GaMn<sub>2</sub>Pd<sub>3</sub> (space group Cmmm) was studied in r²SCAN, where its 3d-projected electron count per Mn site in the occupied bands equals 5.4, its centroid of the occupied Mn 3d PDOS (E<sub>F</sub> = 0) equals -3.53 eV, its 4d-projected electron count per Pd site in the occupied bands equals 9.4, its centroid of the occupied Pd 4d PDOS (E<sub>F</sub> = 0) equals -3.69 eV, its 4s-projected electron count per Ga site in the occupied bands equals 1.2 and its centroid of the occupied Ga 4s PDOS (E<sub>F</sub> = 0) equals -7.29 eV.

PtTe<sub>6</sub>V<sub>2</sub> (space group C2/m) was studied in r2SCAN+rVV10, where its 5p-projected electron count per Te site in the occupied bands equals 4.2 and its centroid of the occupied Te 5p PDOS (E<sub>F</sub> = 0) equals -2.83 eV.

Within r2SCAN+rVV10, As<sub>4</sub>S<sub>3</sub>Se<sub>2</sub> (space group C2/c) is found to have a 4s-projected electron count per As site in the occupied bands of 1.8, a VBM-referenced center of mass of the occupied As 4s partial DOS of -10.76 eV, a 4p-projected electron count per As site in the occupied bands of 2.8, a 4p-projected electron count per Se site in the occupied bands of 4.3, a VBM-referenced center of mass of the occupied Se 4p partial DOS of -2.88 eV and a 3p-projected electron count per S site in the occupied bands of 4.4.

Within r²SCAN, LaYInGa (space group F-43m) is found to have a 5d-projected electron count per La site in the occupied bands of 2.4, a centroid of the occupied La 5d PDOS (E<sub>F</sub> = 0) of -2.13 eV, a 4f-projected electron count per La site in the occupied bands of 0.2, a centroid of the occupied La 4f PDOS (E<sub>F</sub> = 0) of -1.06 eV, a 4d-projected electron count per Y site in the occupied bands of 1.9 and a centroid of the occupied Y 4d PDOS (E<sub>F</sub> = 0) of -1.84 eV.

Within r²SCAN, AuSbSe (space group Pm) is found to have a 5d-projected electron count per Au site in the occupied bands of 9.6, a centroid of the occupied Au 5d PDOS (E<sub>F</sub> = 0) of -4.73 eV, a 5s-projected electron count per Sb site in the occupied bands of 1.9, a centroid of the occupied Sb 5s PDOS (E<sub>F</sub> = 0) of -9.32 eV, a 5p-projected electron count per Sb site in the occupied bands of 3.0 and a centroid of the occupied Sb 5p PDOS (E<sub>F</sub> = 0) of -3.75 eV.

Ba3La2MoO9 (space group P-3m1) was studied in r²SCAN, where its 5p-projected electron count per Ba site in the occupied bands equals 5.9, its VBM-referenced center of mass of the occupied Ba 5p partial DOS equals -11.67 eV, its 5d-projected electron count per La site in the occupied bands equals 1.4, its VBM-referenced center of mass of the occupied La 5d partial DOS equals -2.08 eV, its 4f-projected electron count per La site in the occupied bands equals 0.3 and its VBM-referenced center of mass of the occupied La 4f partial DOS equals -0.90 eV.

Ba<sub>10</sub>CaSr<sub>6</sub> (space group P-31m) was studied in r²SCAN, where its 5p-projected electron count per Ba site in the occupied bands equals 6.0 and its centroid of the occupied Ba 5p PDOS (E<sub>F</sub> = 0) equals -14.70 eV.

Within r²SCAN, La2Ru2Zn3 (space group C2/m) is found to have a 3d-projected electron count per Zn site in the occupied bands of 9.9 and a centroid of the occupied Zn 3d PDOS (E<sub>F</sub> = 0) of -7.05 eV.

HfP<sub>4</sub>Sc<sub>2</sub>Zr (space group P2/m) was studied in r²SCAN, where its 3d-projected electron count per Sc site in the occupied bands equals 1.9, its centroid of the occupied Sc 3d PDOS (E<sub>F</sub> = 0) equals -3.27 eV, its 5d-projected electron count per Hf site in the occupied bands equals 3.0, its 4d-projected electron count per Zr site in the occupied bands equals 3.0, its 3p-projected electron count per P site in the occupied bands equals 3.9 and its centroid of the occupied P 3p PDOS (E<sub>F</sub> = 0) equals -3.76 eV.

Within r2SCAN+rVV10, C<sub>2</sub>H<sub>4</sub>N<sub>6</sub>O<sub>4</sub> (space group P-1) is found to have a 2p-projected electron count per N site in the occupied bands of 3.0 and a VBM-referenced center of mass of the occupied N 2p partial DOS of -4.91 eV.

C<sub>18</sub>H<sub>18</sub>N<sub>4</sub>O<sub>6</sub> (space group P1) was studied in r2SCAN+rVV10, where its 2p-projected electron count per C site in the occupied bands equals 2.7, its VBM-referenced center of mass of the occupied C 2p partial DOS equals -5.05 eV, its 1s-projected electron count per H site in the occupied bands equals 0.7, its VBM-referenced center of mass of the occupied H 1s partial DOS equals -5.93 eV, its 2p-projected electron count per O site in the occupied bands equals 4.5 and its VBM-referenced center of mass of the occupied O 2p partial DOS equals -3.89 eV.

Ca<sub>2</sub>Cu<sub>3</sub>Ga<sub>6</sub> (space group P-62m) was studied in r²SCAN, where its 3d-projected electron count per Cu site in the occupied bands equals 9.7, its centroid of the occupied Cu 3d PDOS (E<sub>F</sub> = 0) equals -3.45 eV, its 4s-projected electron count per Ga site in the occupied bands equals 1.2, its centroid of the occupied Ga 4s PDOS (E<sub>F</sub> = 0) equals -6.21 eV, its 4p-projected electron count per Ga site in the occupied bands equals 2.4 and its centroid of the occupied Ga 4p PDOS (E<sub>F</sub> = 0) equals -3.10 eV.